Calculated properties

At the r²SCAN+rVV10 level, a free-standing (100) slab of tetragonal (P42/nmc) Hf₀.₅Zr₀.₅O₂ with 8 cation layers (indices in the a, b, c = 3.6, 3.6, 5.2 Å setting, Hf/Zr alternating plane by plane, adsorbate-free) (remark: not checked against measurements; the film left that phase as it relaxed, and what it became depends on the search) shows a spacing between cation layers 1 and 2 (counted from the surface, mean of both faces) of 1.165 Å, a spacing between cation layers 2 and 3 (counted from the surface, mean of both faces) of 2.471 Å, a spacing between cation layers 3 and 4 (counted from the surface, mean of both faces) of 1.317 Å and a spacing between cation layers 4 and 5 (counted from the surface, mean of both faces) of 2.363 Å.
At the r²SCAN+rVV10 level, a free-standing (111) film of 5 cation layers cut from polar orthorhombic (Pca21) HfO2 (polar axis c, in-plane lattice relaxed, with areas as cut, bare) (remark: not checked against measurements) shows a spacing between cation layers 1 and 2 (counted from the polarization's positive face) of 2.980 Å, a spacing between cation layers 2 and 3 (counted from the polarization's positive face) of 2.991 Å, a spacing between cation layers 3 and 4 (counted from the polarization's positive face) of 2.992 Å and a spacing between cation layers 4 and 5 (counted from the polarization's positive face) of 2.980 Å.